When HfGeO4 [I41/a] is calculated with HSE06+BSE, the binding energy of the first direct exciton is 0.438 eV, the lowest optically allowed excitonic transition energy is 5.855 eV, the absorption edge at α = 10 μm⁻¹ is 5.707 eV, the optical reflectance for 589 nm light is 12.77 % and the index of refraction at 589 nm is 2.112.
When H8TiAs2F6 [#164] is calculated with HSE06+BSE, the binding energy of the first direct exciton is 3.246 eV, the lowest optically allowed excitonic transition energy is 4.882 eV and the refractive index n at 589 nm with electron-hole interaction is 1.700.
When orthorhombic tridymite (SiO2) [C2221] (+1.6% biaxial strain in the (010) plane) is calculated with HSE06+BSE, the binding energy of the first direct exciton is 1.395 eV and the refractive index n at 589 nm with electron-hole interaction is 1.526. In the lab, unstrained SiO2 (amorphous) shows a refractive index of 1.46 (glass). In the lab, unstrained SiO2 (α-quartz, P3121) shows an exciton binding energy of 0.6 eV (single crystal, approximate, absorption edge minus first exciton peak).
When Cs2SrTe2O8 [#166] is calculated with HSE06+BSE, the binding energy of the first direct exciton is 1.765 eV, the lowest optically allowed excitonic transition energy is 3.800 eV and the refractive index n at 589 nm with electron-hole interaction is 1.817.
When double perovskite MgLa2GeO6 is calculated with HSE06+BSE (remark: doubtful), the binding energy of the first direct exciton is 0.584 eV, the lowest optically allowed excitonic transition energy is 5.695 eV and the refractive index n at 589 nm with electron-hole interaction is 2.128.
When scandia [#186] (under an applied pressure of 12 GPa) is calculated with HSE06+BSE, the binding energy of the first direct exciton is 0.488 eV, the lowest optically allowed excitonic transition energy is 2.774 eV, the optical reflectance for 589 nm light is 16.38 % and the index of refraction at 589 nm is 2.360. Experimentally, Sc2O3 (Ia-3) at ambient pressure has a refractive index of 1.91.
We ran HSE06+BSE on C6H16Al2Cl4N2 [#2] (-1% strain applied along the [010] axis) and found that its binding energy of the first direct exciton is 1.703 eV, its lowest optically allowed excitonic transition energy is 5.825 eV and its refractive index n at 589 nm with electron-hole interaction is 1.695.
When C7H5IO2 [#4] is calculated with HSE06+BSE, the binding energy of the first direct exciton is 1.324 eV and the lowest optically allowed excitonic transition energy is 2.453 eV.
When PN9 [#148] is calculated with HSE06+BSE, the binding energy of the first direct exciton is 2.460 eV and the lowest optically allowed excitonic transition energy is 3.342 eV.
We ran HSE06+BSE on C2Br3N [#36] (under an applied pressure of 3 GPa) and found that its binding energy of the first direct exciton is 1.194 eV, its lowest optically allowed excitonic transition energy is 3.054 eV and its refractive index n at 589 nm with electron-hole interaction is 2.014.
When Sr2LaTaO6 [#12] (biaxial ε∥ = -2%, (001) plane) is calculated with HSE06+BSE (remark: doubtful), the binding energy of the first direct exciton is 0.646 eV and the refractive index n at 589 nm with electron-hole interaction is 2.141.
When LuBiC3N6 [#146] is calculated with HSE06+BSE (remark: doubtful), the binding energy of the first direct exciton is 0.776 eV, the lowest optically allowed excitonic transition energy is 3.232 eV, the absorption edge at α = 10 μm⁻¹ is 3.117 eV, the optical reflectance for 589 nm light is 17.47 % and the index of refraction at 589 nm is 2.436.
When AgLi2IrH6 [#164] (biaxial ε∥ = +0.5%, (0001) plane) is calculated with HSE06+BSE, the binding energy of the first direct exciton is 0.525 eV, the lowest optically allowed excitonic transition energy is 3.270 eV and the refractive index n at 589 nm with electron-hole interaction is 2.182.
We ran HSE06+BSE on CaGeF6 [P-31c] and found that its binding energy of the first direct exciton is 2.795 eV, its lowest optically allowed excitonic transition energy is 6.613 eV, its absorption edge at α = 10 μm⁻¹ is 6.546 eV, its optical reflectance for 589 nm light is 3.757 % and its index of refraction at 589 nm is 1.481.
We ran G0W0+BSE on Ca2ScTaO6 [#225] (cell parameters taken from Ca2ScBiO6) and found that its binding energy of the first direct exciton is 0.617 eV and its refractive index n at 589 nm with electron-hole interaction is 2.096.
When ZnAc2O4 [#139] (biaxial ε∥ = -0.5%, (001) plane) is calculated with HSE06+BSE, the binding energy of the first direct exciton is 0.364 eV and the refractive index n at 589 nm with electron-hole interaction is 2.102.
When BaTiAs2O8 [#147] is calculated with HSE06+BSE, the binding energy of the first direct exciton is 1.063 eV, the lowest optically allowed excitonic transition energy is 4.138 eV and the refractive index n at 589 nm with electron-hole interaction is 2.054.
When ilmenite-type zinc metatitanate (+1% uniaxial deformation along [0001], cell otherwise fixed) is calculated with HSE06+BSE, the binding energy of the first direct exciton is 0.414 eV, the lowest optically allowed excitonic transition energy is 4.447 eV and the refractive index n at 589 nm with electron-hole interaction is 2.393.
When Mg2GaVO6 [R3] is calculated with G0W0+BSE, the binding energy of the first direct exciton is 0.896 eV, the lowest optically allowed excitonic transition energy is 3.417 eV and the refractive index n at 589 nm with electron-hole interaction is 2.136.
We ran HSE06+BSE on silver tetracyanoborate [#215] (under an applied pressure of 6 GPa) and found that its binding energy of the first direct exciton is 1.721 eV, its lowest optically allowed excitonic transition energy is 4.298 eV and its refractive index n at 589 nm with electron-hole interaction is 1.778.
When C4H6Cl10Si4 [#2] is calculated with G0W0+BSE, the binding energy of the first direct exciton is 1.653 eV, the lowest optically allowed excitonic transition energy is 6.247 eV and the refractive index n at 589 nm with electron-hole interaction is 1.690.
When C10H8N2 [#14] (under an applied pressure of 3 GPa) is calculated with HSE06+BSE, the binding energy of the first direct exciton is 0.957 eV, the lowest optically allowed excitonic transition energy is 2.958 eV and the refractive index n at 589 nm with electron-hole interaction is 2.047.
We ran G0W0+BSE on CsK2F3 [#164] and found that its binding energy of the first direct exciton is 1.512 eV, its lowest optically allowed excitonic transition energy is 7.812 eV and its refractive index n at 589 nm with electron-hole interaction is 1.490.
When YLuCl2Br4 [#5] (biaxial ε∥ = +1.5%, (001) plane) is calculated with HSE06+BSE (remark: doubtful), the binding energy of the first direct exciton is 1.296 eV, the lowest optically allowed excitonic transition energy is 4.336 eV and the refractive index n at 589 nm with electron-hole interaction is 1.940.